DFT results

| crystal | symmetry | functional | remark | static εr | experimental value |
|---|---|---|---|---|---|
| Ca₆ZrO₈ | Fm-3m, No. 225 | r²SCAN | - | 12.8 | - |
| TlBa2(OH)7 | C2/c | r²SCAN | - | 11.7 | - |
| ZnGeAsP | Cc, No. 9 | r²SCAN | - | 13.4 | - |
| NiVO₃ | P-1, No. 2 | r²SCAN+U and HSE06 | - | 17.2 | - |
| Mg4Te3Se | P-4m2 | r²SCAN and r²SCAN+rVV10 | - | 7.2 | - |
| luzonite-type In₀.₂₅Ga₀.₇₅As | - | r²SCAN and r²SCAN+rVV10 | - | 14.3 | - |
| germanium monoxide | Imm2, No. 44 | r²SCAN and r²SCAN+rVV10 | - | 7.1 | - |
| MgAuF6 | R-3 | r²SCAN and HSE06 | - | 5.1 | - |
| YAuO2 | R-3m | r²SCAN | - | 11.1 | - |
| TaMnCoAl | F-43m | r²SCAN | - | 54.1 | - |
| SrBi₂O₄ | I4₁, No. 80 | r²SCAN | - | 18.7 | - |
| ZnNiAlO₄ | C2/c, No. 15 | r²SCAN+U and HSE06 | - | 9.2 | - |
| Ba2NbO(PO4)2F | P21 | r²SCAN | - | 9.7 | - |
| AgMgScF₆ | P-31c, No. 163 | r²SCAN | - | 6.4 | - |
| CdSiN₂ | I-42d, No. 122 | r²SCAN | - | 11.0 | - |
| paraelectric SbSI | Pnma | r²SCAN and r²SCAN+rVV10 | - | 122.0 | SbSI (phase not stated): static permittivity 2000 (273 K, at 100 kHz) |
| K₄CaU₃O₁₂ | Im-3m, No. 229 | r²SCAN | has imaginary modes | 14.6 | - |
| KZnSb | P-6m2, No. 187 | r²SCAN and r²SCAN+rVV10 | - | 12.2 | - |
| Te₄O₉ | R-3, No. 148 | r²SCAN and r²SCAN+rVV10 | - | 16.6 | - |
| Ba₂MgBiSb | Cmc2₁, No. 36 | r²SCAN and r²SCAN+rVV10 | - | 15.6 | - |
| CrOF | Cmcm, No. 63 | r²SCAN+U+rVV10 and HSE06 | - | 6.1 | - |
| KGaP₄O₁₂ | C2/m, No. 12 | r²SCAN | - | 5.3 | - |
| Sr₅Al₂As₆ | Pbam, No. 55 | r²SCAN and r²SCAN+rVV10 | - | 15.6 | - |
| Sr₃AgSbO₆ | R-3c, No. 167 | r²SCAN | - | 13.6 | - |